Compound, Symmetry, Case, Method, Ionization potential [eV]
tetragonal HfSiO₄, "I4₁/amd, #141", "(110) slab, t_film = 4.7 Å", PBE, 7.84
beta-Ga₂O₃, -, "(100) slab, t_film = 6.0 Å", PBEsol, 7.10